DFT results

With r2SCAN+rVV10, we obtain for the reaction HfCl3* → HfCl2* + Cl* (further dissociation; following HfCl4 → HfCl3* + Cl*; the grafted Hf is bonded to one N of the surface) on bare cubic TaN(100), distorted (cell cross-section 1.54 nm² parallel to the surface) (remark: the ideal slab's distortion is peculiar to this cell) a d(Hf–Cl) at the TS (bond cleaved) of 3.61 angstrom and a lower bound on ν‡ (imaginary mode, absolute value) of 78 cm⁻¹.

With r2SCAN on r2SCAN+rVV10 geometries, we obtain for one N2 molecule in CaMgSi$_{2}$O$_{6}$ (amorphous) (min.-energy site, 1 cell, d(center–nearest atom) = 2.71 Å in pristine glass, min. contact d(N···Mg) = 2.64 Å) (remark: not checked against measurements; a learned potential made the glass) a ΔE$_{sol}$ (free gas → dissolved state, negative if exothermic) of -0.11 eV.

Calculations on the band of the umbrella of CH3 bonded to Si (3 modes per cell) at the reacting site after the step S-H* + SiMe3(NMe2) → S-SiMe3* + HNMe2 on Ge(100)-(2×1), with one SH and one H on each dimer, and every SH on the same side of the row (1.3 nm² cell) with DFT (PBEsol) (remark: not checked against measurements; the product may have lower forms) yield an IR intensity per cell from the dynamic dipole normal to the surface of 14 km/mol.

Calculations on an O atom (bonded to 2 In and 2 Zn; 3.53 Å from the defect) at interstitial H (charge +1; as a hydroxyl; nearest metals In at 2.5 Å, Zn at 2.5 Å, In at 2.6 Å, In at 2.8 Å and In at 3.0 Å) in a-InGaZnO (In:Ga:Zn = 4:1:1) with r2SCAN meta-GGA (remark: such values missed their lab check; a learned potential made the glass) yield a ¹⁷O QCC (C_Q) of -2.03 MHz and a η$_{Q}$ of 0.41.

Calculations on the reaction Si2H6* → 2 SiH3* on Si-terminated CoSi2(111) precovered with 3.4 (EtCp) per nm² (1.49 nm² of surface per periodic cell) with harmonic transition-state theory on rev-vdW-DF2 (remark: this method missed its lab check on clean surfaces' barriers; the layer has a lower arrangement that the search missed; DFT didn't follow the whole path) yield a log10 k$_{fwd}$ (s⁻¹) at 200 °C of -11.7, a log10 k$_{fwd}$ (s⁻¹) at 300 °C of -7.9, a log10 k$_{fwd}$ (s⁻¹) at 400 °C of -5.2 and a log₁₀ of the reaction probability per gas-surface collision at 300 °C, without blocking by the layer of -20.1.

Calculations on gaseous BCl2(NC4H8) (name: dichloro(pyrrolidino)borane) with ωB97M-V//ωB97X-D3(BJ) (remark: not checked against measurements) yield an adiabatic ionization energy (AIE) of 8.82 eV.

Calculations on the gas-phase protolysis Mo(CH2CHCH2)Cp(CO)2 + H2O2 → Mo(OOH)Cp(CO)2 + CH3CHCH2 with transition-state theory with Eckart tunneling on PBE0-D3(BJ)//ωB97X-D3(BJ) (remark: the same calculation in ωB97M-V missed its lab check on rates; part of the path wasn't followed, so the barrier may be higher) yield a log10 k at 100 °C (high-pressure limit, k in cm³ molecule⁻¹ s⁻¹) of -26.4, a log10 k at 200 °C (high-pressure limit, k in cm³ molecule⁻¹ s⁻¹) of -23.9, a log10 k at 300 °C (high-pressure limit, k in cm³ molecule⁻¹ s⁻¹) of -22.2 and a log10 k at 400 °C (high-pressure limit, k in cm³ molecule⁻¹ s⁻¹) of -20.9.

Calculations on an O vacancy holding two H (charge +2) in a-InGaZnO (In:Ga:Zn = 1:4:1) with r2SCAN meta-GGA (remark: not checked against measurements; a learned potential made the glass; without the cell's charged background, about 0.2 eV higher per unit of positive charge; with the core hole its sign may differ; some sites aren't minima in HSE06; some sites include a lasting rearrangement of the glass) yield an initial-state O 1s BE shift (avg. over non-OH O within 4 Å of the defect vs. same atoms without it, avg. of 9 sites) of 0.17 eV, a minimum over 9 defect sites of the mean initial-state O 1s core-level binding-energy shift of non-hydroxyl O atoms within 4 Å of the defect, relative to the same atoms without the defect of 0.07 eV and an initial-state O 1s BE shift (avg. over non-OH O within 4 Å of the defect vs. same atoms without it, max. of 9 sites) of 0.26 eV.